Computed values

crystal; symmetry; method; enthalpy of mixing ΔH_mix from the P21/c end members SiSSe and GeSSe [meV atom⁻¹]
SiGeS₂Se₂; P2₁; rev-vdW-DF2; -0.299